DFT results

According to DFT-r2SCAN, anti-CdCl2-type Cs2O [R-3m] (at 1.5 GPa) has a (V − V0)/V0 of -10.09 %.

According to DFT-r2SCAN, trigonal Sn₃Si₅C₄Ge₄ [P3m1] (at 7.5 GPa) has a (V − V0)/V0 of -6.406 %.

According to DFT (LDA), tetragonal La₂GaScO₆ [P4/mmm] (at 10 GPa) has a (V − V0)/V0 of -4.498 %.

At the DFT-PBEsol level, tetragonal ScZrRu₃Ni₃ [P4̄m2] (at 2.5 GPa) shows a (V − V0)/V0 of -1.187 %.

According to DFT-PBE, tetragonal SnGeC₁₄ [P4̄m2] (at 16 GPa) has a (V − V0)/V0 of -4.885 %.

At the r²SCAN+D3(BJ) level, trigonal Al₃B₅N₈ [P3m1] (at 2 GPa) shows a (V − V0)/V0 of -4.276 %.

At the DFT-PBEsol level, Pb3Si5C4 [P3m1] (at 12 GPa) shows a (V − V0)/V0 of -10.06 %.

According to r²SCAN+rVV10, PbGe2C [P3m1] (at 6 GPa) has a (V − V0)/V0 of -6.525 %.

According to DFT-PBEsol, tetragonal La₂ScAlO₆ [P4/mmm] (at 4.5 GPa) has a (V − V0)/V0 of -2.263 %.

At the DFT-PBEsol level, zincite (zinc oxide) (at 4 GPa) shows a (V − V0)/V0 of -2.542 %.

At the DFT-PBEsol level, trigonal GaAlAsSb [P3m1] (at 0.5 GPa) shows a (V − V0)/V0 of -0.799 %.

According to DFT-PBEsol, rhombohedral antimony (at 1 GPa) has a (V − V0)/V0 of -2.070 %.

According to DFT-PBEsol, RuNiSi4 [R-3m] (at 3 GPa) has a (V − V0)/V0 of -1.744 %.

At the DFT-PBEsol level, rhombohedral VNb₃N₄ [R3̄m] (at 15 GPa) shows a (V − V0)/V0 of -4.054 %.

According to DFT-PBEsol, Ti3Co3Ge2Si [P-6] (at 4 GPa) has a (V − V0)/V0 of -1.994 %.

According to DFT-r2SCAN, tetragonal Ba₂CuTeSe₆ [I4/m] (at 0.5 GPa) has a (V − V0)/V0 of -1.150 %.

According to DFT-PBE, Cd2SeTe [P-6m2] (at 6 GPa) has a (V − V0)/V0 of -8.782 %.

According to DFT-PBE, tetragonal BaTi₃O₆ [P4/mmm] (at 6 GPa) has a (V − V0)/V0 of -3.263 %.

At the DFT-PBEsol level, trigonal In₃Al₃N₂As₄ [P3m1] (at 1.5 GPa) shows a (V − V0)/V0 of -1.884 %.

According to DFT-PBE, hexagonal W₆ZnSiSe₆ [P6̄] (at 3 GPa) has a (V − V0)/V0 of -6.247 %.

According to DFT-PBE, tetragonal Sr₂BiNbO₆ [P4/mmm] (at 20 GPa) has a (V − V0)/V0 of -12.16 %.

At the rev-vdW-DF2 level, trigonal Mn₂Sb₂O₅ [P3̄m1] (at 1.5 GPa) shows a (V − V0)/V0 of -2.234 %.

At the DFT-PBEsol level, WC-type niobium nitride (at 4 GPa) shows a (V − V0)/V0 of -1.151 %.

According to DFT-r2SCAN, rhombohedral Hf₃Zr₂N₅ [R3̄m] (at 12 GPa) has a (V − V0)/V0 of -3.926 %.

At the PBE+D3(BJ) level, trigonal TiSnS₄ [P3m1] (at 2 GPa) shows a (V − V0)/V0 of -4.699 %.

At the DFT-PBEsol level, tetragonal GaBP₂ [P4̄m2] (at 10 GPa) shows a (V − V0)/V0 of -7.092 %.

At the DFT-PBEsol level, trigonal In₃NAsSb [P3m1] (at 1.5 GPa) shows a (V − V0)/V0 of -2.471 %.

At the DFT-PBEsol level, trigonal Ga₂AlBN₄ [P3m1] (at 4 GPa) shows a (V − V0)/V0 of -1.781 %.

At the DFT-r2SCAN level, tetragonal Hf₂ZrO₆ [I4/mmm] (at 8 GPa) shows a (V − V0)/V0 of -2.745 %.

At the rev-vdW-DF2 level, trigonal CuSnAl₂S₅ [P3m1] (at 8 GPa) shows a (V − V0)/V0 of -10.18 %.

According to DFT-PBE, rhombohedral Ti₈C₅ [R3̄m] (at 8 GPa) has a (V − V0)/V0 of -4.255 %.

At the DFT-PBE level, tetragonal ScInN₂ [P4/mmm] (at 4.5 GPa) shows a (V − V0)/V0 of -2.373 %.